LAK with a full core hole on r2SCAN geometries gives an O atom (of a hydroxyl; neighbours Zn at 2.05 Å (which has 4 O), Ga at 2.06 Å (5 O), In at 2.59 Å (6 O); H at 0.976 Å; 0.98 Å from the defect) at interstitial H (charge +1; as a hydroxyl; nearest metals Ga at 2.4 Å, Zn at 2.5 Å, Zn at 2.6 Å, In at 2.9 Å and Zn at 2.9 Å) in InGaZnO4 (amorphous, quench rate = 270 K/ps) (remark: such values missed their lab check; a learned potential made the glass; includes a lasting rearrangement of the glass) a shift of the onset of the O K-edge absorption (relative to the same atom without the defect) of 1.68 eV and a shift of the centroid of the O K-edge absorption (relative to the same atom without the defect) of 0.95 eV.
r2SCAN with a full core hole gives an O atom (neighbours Zn at 1.87 Å (which has 3 O), Ga at 1.88 Å (5 O), Zn at 2.09 Å (4 O), In at 2.36 Å (6 O); 2.41 Å from the defect) at an O vacancy (charge +2; the missing O was bonded to 1 Ga and 3 Zn; nearest metals Zn at 2.2 Å, Zn at 2.4 Å, Ga at 2.7 Å, Zn at 2.9 Å and In at 3.5 Å) in amorphous multicomponent oxide with In, Ga and Zn cations in a mole ratio of 1:2:1 (remark: such values missed their lab check; a learned potential made the glass) a shift of the onset of the O K-edge absorption (relative to the same atom without the defect) of 0.11 eV and a shift of the centroid of the O K-edge absorption (relative to the same atom without the defect) of -0.29 eV.